At the LDA level, Ga₂SeTe (GaSe structure) bilayer, layers ordered Te-Ga-Ga-Se then Se-Ga-Ga-Te going up, under AbbA BccB → AbbA CaaC sliding (stacking sequence read from the bottom up, capital letters denote anions) (remark: not checked against measurements) shows an energy of a shear domain wall (Frenkel-Kontorova model) of 0.777 eV/nm, an energy of a tensile domain wall (Frenkel-Kontorova model) of 1.248 eV/nm and a width of a tensile domain wall (Frenkel-Kontorova model) of 5.99 nm. According to optB86b-vdW, a WSSe homobilayer with atomic sequence Se-W-S-S-W-Se from the bottom, on the sliding pathway from AbA BcB to AbA CaC (under 8 GPa of vertical compressive stress, atomic planes lettered upward, capitals mark anions) (remark: not checked against measurements; sensitive to the choice of valence shells) has an energy of a shear domain wall (Frenkel-Kontorova model) of 1.882 eV/nm, an energy of a tensile domain wall (Frenkel-Kontorova model) of 2.963 eV/nm and a width of a tensile domain wall (Frenkel-Kontorova model) of 3.35 nm. At the LDA level, a parallel bilayer of WSi₂N₄ sliding from AbBcBbA BcCaCcB to AbBcBbA CaAbAaC stacking (under 1 GPa of vertical compressive stress, atomic planes lettered upward, capitals mark anions) (remark: not checked against measurements) shows an energy of a shear domain wall (Frenkel-Kontorova model) of 1.763 eV/nm, an energy of a tensile domain wall (Frenkel-Kontorova model) of 2.964 eV/nm and a width of a tensile domain wall (Frenkel-Kontorova model) of 11.21 nm.